[DFT (r2SCAN)] interstitial O at the coincidence interface of Al-terminated θ-CuAl2(001) with Ta-terminated WC-type TaN(0001), most stable interstitial site, one solute atom per 1.08 nm², matched at 3:15 surface cells, rotated by 15°, TaN strained by 0.1% and -3.7% (remark: not checked against measurements; an idealized interface, with no sites tried inside the TaN): solute segregation energy from a bulk interstitial position in CuAl2 (negative for binding) = -0.76 eV